Computed values

compound, symmetry, case, method, remark, result
V4Ta2O9, P-3c1, temperature: 300, Boltzmann equation in the hybrid HSE06, without scattering by spins, mean lattice thermal conductivity at 300 K by the Boltzmann equation in HSE06 11.38 W/(m K); lattice thermal conductivity in its worst direction at 300 K by the Boltzmann equation in HSE06 10.00 W/(m K); ratio of the best direction's lattice thermal conductivity to the worst's at 300 K by the Boltzmann equation in HSE06 1.21
Ba3C4N2, P21/c, "temperature: 900, bands: hse06, carriers: electrons, doping: 19", phonons at Γ and the response to a field (r2SCAN), -, "static permittivity, as AMSET was given it 24.6; polar phonon's effective energy 27 meV"
MnCo2BaO6, R-3, -, r2SCAN+U, -, density 5.20 g/cm³; energy above competing phases -13 meV/atom
HgSn2Se3, C2/c, -, r2SCAN+rVV10, -, density 6.88 g/cm³; energy above competing phases 32 meV/atom; cohesive energy 2.98 eV/atom
SnPt2Zn2O8, Cmc21, -, r2SCAN meta-GGA, -, density 8.47 g/cm³; energy above competing phases 45 meV/atom; cohesive energy 4.29 eV/atom
Cu6BaO4, I4122, -, r2SCAN+U, -, volume 16 Å³/atom
Ta2WMo3, P-3m1, -, r2SCAN meta-GGA, -, magnetic moment 0.0 μB/atom
VGa2Cu3O6, C2/m, -, r2SCAN+U, -, bulk modulus 169 GPa
CaO2, C2/c, -, "r2SCAN, quasi-harmonic to first order", -, mean linear thermal expansion at 300 K by r2SCAN 12.2 10⁻⁶/K; mean linear thermal expansion from 300 to 1000 K by r2SCAN 13.8 10⁻⁶/K; mean Grüneisen parameter at 300 K by r2SCAN 1.34; thermal pressure coefficient at 300 K by r2SCAN 3.50 MPa/K
SrYNiH5, P21/m, -, r2SCAN meta-GGA, -, density 4.49 g/cm³; energy above competing phases 20 meV/atom; cohesive energy 3.37 eV/atom
SrAlSn, P63/mmc, -, r2SCAN meta-GGA, -, magnetic moment 0.0 μB/atom
Mo2Nb2C3, C2/m, -, r2SCAN meta-GGA, -, shear modulus 123 GPa; Young's modulus 313 GPa